Calculated properties

r²SCAN+rVV10 run on AlN(0001), with NH2 on three in four of the top Al atoms and NH3 on the rest, carrying the product of Ru(tmm)(CO)3 → Ru(tmm)(CO)2* + CO, reaction Ru(tmm)(CO)2* + H2 → Ru(tmm)(CO)2(H2) (which leaves the surface), simulation cell cross-section 1.00 nm² (remark: the polar slab has an unscreened field; the precursor's own reaction is doubtful) finished: Ru-H distance at the transition state (a bond that the reaction forms) = 2.44 Å, Ru-N distance at the transition state (a bond that the reaction breaks) = 3.59 Å, lower bound on the transition state's imaginary frequency = 68 cm-1, zero-point correction to the transition-state energy (relative to the separated reactants) = 0.04 eV
r²SCAN+rVV10 run on Ru(dmbd)(CO)2* on a-TiO2 (4.1 OH per nm²), formed via Ru(dmbd)(CO)3 → Ru(dmbd)(CO)2* + CO, reaction Ru(dmbd)(CO)2* + H2 → Ru(dmbd)(CO)(H2)* + CO, simulation cell cross-section 1.46 nm² (remark: one patch of a glass that a learned potential made) finished: Ru-H distance at the transition state (a bond that the reaction forms) = 2.35 Å, Ru-C distance at the transition state (a bond that the reaction breaks) = 3.68 Å, lower bound on the transition state's imaginary frequency = 65 cm-1